Simulation summary

Calculations on tetragonal CaCu2Si8O20 (space group P-421c, no. 114) with r²SCAN yield a density of states effective mass for electrons of 27 m_e, an effective density of states at the conduction band edge at room temperature of 3.5e+21 cm^-3, an energy separation between the two lowest conduction bands of 0.00 eV, a hole effective mass of 17 m_e, a mdh* of 17 m_e and an effective density of states for holes at room temperature of 1.7e+21 cm^-3. With r²SCAN, we obtain for rhombohedral In3Al2F9 (space group R-3c, no. 167) a conduction-band effective mass parallel to the ab plane of 0.89 m_e and an electron effective mass along the c axis of 0.90 m_e. Calculations on hexagonal TaCoAl (space group P-62m, no. 189) with r²SCAN yield a N_5d(EF) of Ta in states/(eV·Ta atom) of 0.20, a N_3d(EF) of Co in states/(eV·Co atom) of 0.12 and a N_3p(EF) of Al in states/(eV·Al atom) of 0.025. Calculations on cubic TmNi4Au (space group F-43m, no. 216) with r²SCAN yield a mean Bader charge on thulium atoms of 1.63 e, a mean Bader charge on nickel atoms of -0.23 e and a mean Bader charge on gold atoms of -0.71 e. With r2SCAN+rVV10, we obtain for orthorhombic RaAl2S4 (space group Cccm, no. 66) an Al–S nearest-neighbor distance of 2.24 Å and a Ra–S nearest-neighbor distance of 3.33 Å. With r²SCAN, we obtain for KSO2Cl (space group P21) a hole effective mass along a direction 15° from [101] of 5.5 m_e, a mh* (∥ b) of 7.7 m_e and a hole effective mass along a direction 13° from [10−1] of 13 m_e. Calculations on Tb3Rh3Ga8 (space group Immm) with r²SCAN yield a bulk elastic modulus of 105 GPa. Calculations on antifluorite magnesium plumbide with r²SCAN yield an average Bader volume of Mg of 8.6 Å³ and an average Bader volume of Pb of 62.5 Å³. Calculations on orthorhombic CsScAmSe5 (space group Cmcm, no. 63) with r2SCAN+rVV10 yield a magnitude of e²qQ/h at the Sc site of 5.35 MHz and a maximum scandium nuclear quadrupole resonance (NQR) frequency of 1.10 MHz. Calculations on cubic Rb2NaAgF6 (space group Fm-3m, no. 225) with r²SCAN yield a magnetic moment of 0.00 μB per atom. With r2SCAN+rVV10, we obtain for orthorhombic LiBaPuTe3 (space group Cmcm, no. 63) an occupation n_5p per Ba atom of 6.0, an occupied Ba 5p band center relative to the valence band maximum of -13.36 eV, an occupation n_6d per Pu atom of 2.2, an occupation n_5f per Pu atom of 5.4, an occupied Pu 5f band center relative to the valence band maximum of -0.68 eV and an occupation n_5s per Te atom of 1.7. Calculations on tetragonal ordered RhIn0.75Al0.25 (space group P4/mmm, no. 123) with r²SCAN yield an optical reflectivity R at 450 nm of 45 %, an optical reflectivity R at 550 nm of 48 %, an optical reflectivity R at 633 nm of 51 % and an optical reflectivity R at 650 nm of 52 %.